Calculations on Au1 La4 Rh2 (I-42d) with r2SCAN yield an average atomic basin volume of lanthanum from Bader analysis of 24.0 Å^3, an average atomic basin volume of rhodium from Bader analysis of 30.8 Å^3 and an average atomic basin volume of gold from Bader analysis of 33.0 Å^3.
With r2SCAN, we obtain for B8 Mg1 Ta3 (P6/mmm) an average atomic basin volume of magnesium from Bader analysis of 5.0 Å^3, an average atomic basin volume of tantalum from Bader analysis of 11.3 Å^3 and an average atomic basin volume of boron from Bader analysis of 9.0 Å^3.
Calculations on Y2In3Sn3 (Pmmm) with r2SCAN yield an average atomic basin volume of yttrium from Bader analysis of 17.2 Å^3, an average atomic basin volume of indium from Bader analysis of 26.4 Å^3 and an average atomic basin volume of tin from Bader analysis of 29.5 Å^3.
Calculations on La2 Ni1 Pt3 Sn4 (P-4m2) with r2SCAN yield an average atomic basin volume of lanthanum from Bader analysis of 22.9 Å^3, an average atomic basin volume of nickel from Bader analysis of 17.0 Å^3, an average atomic basin volume of platinum from Bader analysis of 26.0 Å^3 and an average atomic basin volume of tin from Bader analysis of 20.5 Å^3.
With r2SCAN+rVV10, we obtain for C18H13AuFP (P-1) an average atomic basin volume of gold from Bader analysis of 30.4 Å^3, an average atomic basin volume of carbon from Bader analysis of 11.5 Å^3, an average atomic basin volume of phosphorus from Bader analysis of 10.0 Å^3, an average atomic basin volume of hydrogen from Bader analysis of 6.4 Å^3 and an average atomic basin volume of fluorine from Bader analysis of 15.1 Å^3.
With r2SCAN, we obtain for RbPrCr2O8 (P-3m1) an average atomic basin volume of rubidium from Bader analysis of 27.0 Å^3, an average atomic basin volume of praseodymium from Bader analysis of 18.5 Å^3, an average atomic basin volume of chromium from Bader analysis of 7.4 Å^3 and an average atomic basin volume of oxygen from Bader analysis of 19.5 Å^3.
Calculations on B3 Eu1 Ni1 O7 (Cmme) with r2SCAN+U yield an average atomic basin volume of europium from Bader analysis of 15.6 Å^3, an average atomic basin volume of nickel from Bader analysis of 8.5 Å^3, an average atomic basin volume of boron from Bader analysis of 1.2 Å^3 and an average atomic basin volume of oxygen from Bader analysis of 11.2 Å^3.
Calculations on GdCuIn (P-62m) with r2SCAN yield an average atomic basin volume of gadolinium from Bader analysis of 19.2 Å^3, an average atomic basin volume of copper from Bader analysis of 20.1 Å^3 and an average atomic basin volume of indium from Bader analysis of 24.6 Å^3.
Calculations on Ge2 Ni6 Y3 (Im-3m) with r2SCAN yield an average atomic basin volume of yttrium from Bader analysis of 15.8 Å^3, an average atomic basin volume of nickel from Bader analysis of 13.9 Å^3 and an average atomic basin volume of germanium from Bader analysis of 19.0 Å^3.
With r2SCAN+rVV10, we obtain for C11H12N2O4S (P-1) an average atomic basin volume of carbon from Bader analysis of 8.8 Å^3, an average atomic basin volume of hydrogen from Bader analysis of 6.2 Å^3, an average atomic basin volume of oxygen from Bader analysis of 16.2 Å^3, an average atomic basin volume of nitrogen from Bader analysis of 13.3 Å^3 and an average atomic basin volume of sulfur from Bader analysis of 4.1 Å^3.
With r2SCAN+rVV10, we obtain for CsRb2AuO (P4/mmm) an average atomic basin volume of cesium from Bader analysis of 37.8 Å^3, an average atomic basin volume of rubidium from Bader analysis of 29.6 Å^3, an average atomic basin volume of gold from Bader analysis of 53.1 Å^3 and an average atomic basin volume of oxygen from Bader analysis of 19.9 Å^3.
Calculations on Co1 O8 Pt3 (R-3m) with r2SCAN+rVV10 yield an average atomic basin volume of cobalt from Bader analysis of 7.2 Å^3, an average atomic basin volume of platinum from Bader analysis of 12.9 Å^3 and an average atomic basin volume of oxygen from Bader analysis of 11.3 Å^3.
With r2SCAN, we obtain for La2AgIn3 (Pmm2) an average atomic basin volume of lanthanum from Bader analysis of 25.1 Å^3, an average atomic basin volume of silver from Bader analysis of 26.7 Å^3 and an average atomic basin volume of indium from Bader analysis of 29.6 Å^3.
Calculations on TlAgBiBr6 (P-31c) with r2SCAN+rVV10 yield an average atomic basin volume of thallium from Bader analysis of 26.9 Å^3, an average atomic basin volume of silver from Bader analysis of 18.7 Å^3, an average atomic basin volume of bismuth from Bader analysis of 22.0 Å^3 and an average atomic basin volume of bromine from Bader analysis of 37.2 Å^3.
With r2SCAN+rVV10, we obtain for RbK3In2Br6 (C2/m) an average atomic basin volume of rubidium from Bader analysis of 28.6 Å^3, an average atomic basin volume of potassium from Bader analysis of 21.9 Å^3, an average atomic basin volume of indium from Bader analysis of 32.9 Å^3 and an average atomic basin volume of bromine from Bader analysis of 45.3 Å^3.
With r2SCAN+U, we obtain for Li1 Np3 O12 Rb4 (I4/mmm) an average atomic basin volume of rubidium from Bader analysis of 22.7 Å^3, an average atomic basin volume of lithium from Bader analysis of 4.3 Å^3, an average atomic basin volume of neptunium from Bader analysis of 13.7 Å^3 and an average atomic basin volume of oxygen from Bader analysis of 15.3 Å^3.
Calculations on Cu1 Ga2 Ir2 Mn1 V2 (P-4m2) with r2SCAN yield an average atomic basin volume of vanadium from Bader analysis of 9.7 Å^3, an average atomic basin volume of manganese from Bader analysis of 11.3 Å^3, an average atomic basin volume of iridium from Bader analysis of 20.6 Å^3, an average atomic basin volume of copper from Bader analysis of 11.8 Å^3 and an average atomic basin volume of gallium from Bader analysis of 11.9 Å^3.
Calculations on K1 Na1 Po1 (Pnma) with r2SCAN+rVV10 yield an average atomic basin volume of potassium from Bader analysis of 24.5 Å^3, an average atomic basin volume of sodium from Bader analysis of 11.3 Å^3 and an average atomic basin volume of polonium from Bader analysis of 70.9 Å^3.
With r2SCAN, we obtain for MnNi6Zn3 (P21/m) an average atomic basin volume of manganese from Bader analysis of 10.5 Å^3, an average atomic basin volume of nickel from Bader analysis of 11.8 Å^3 and an average atomic basin volume of zinc from Bader analysis of 11.0 Å^3.
Calculations on Mo1 Ru3 (Pmmn) with r2SCAN yield an average atomic basin volume of molybdenum from Bader analysis of 12.7 Å^3 and an average atomic basin volume of ruthenium from Bader analysis of 14.5 Å^3.
With r2SCAN, we obtain for Fe2 Mo1 Rh5 (I4/mmm) an average atomic basin volume of molybdenum from Bader analysis of 12.6 Å^3, an average atomic basin volume of iron from Bader analysis of 10.4 Å^3 and an average atomic basin volume of rhodium from Bader analysis of 15.1 Å^3.
With r2SCAN, we obtain for In6 Mg2 Sn1 (P-1) an average atomic basin volume of magnesium from Bader analysis of 8.1 Å^3, an average atomic basin volume of indium from Bader analysis of 29.7 Å^3 and an average atomic basin volume of tin from Bader analysis of 32.7 Å^3.
With r2SCAN, we obtain for Ca2CuGa3Ge4 (P-4m2) an average atomic basin volume of calcium from Bader analysis of 15.0 Å^3, an average atomic basin volume of copper from Bader analysis of 17.2 Å^3, an average atomic basin volume of gallium from Bader analysis of 18.7 Å^3 and an average atomic basin volume of germanium from Bader analysis of 23.9 Å^3.
Calculations on H2 O1 (C222_1) with r2SCAN+rVV10 yield an average atomic basin volume of hydrogen from Bader analysis of 1.5 Å^3 and an average atomic basin volume of oxygen from Bader analysis of 18.6 Å^3.